GaZnSc2, (110)-oriented film, thickness ~9 Å, In replacing the outermost Ga atoms by DFT-PBEsol -> E_vac − EF 3.96 eV
Ti2TaAl3 [Cmmm], (010) surface, 17.8 Å film by optB88-vdW -> average DOS within approximately ±0.2 eV of the Fermi level 0.727 states/eV per atom
Sc2K2As2O [I4/mmm], Sr on the K site, 1 of 10 replaced by PET-MAD-S 1.6 (machine-learned potential) -> substitution energy -1.26 eV
La2Pd6Sn [P-3], neutral Pd interstitial, 27-atom cell by DFT-r2SCAN (remark: doubtful: the average over energy may be far from the value at the Fermi level itself, and can even change the other way) -> average DOS within approximately ±0.4 eV of the Fermi level 0.466 states/eV per atom